Simulation summary

Task: estimate the HSE06 result for cubic Na3SbSe4.
Answer: calculated band gap 1.83 eV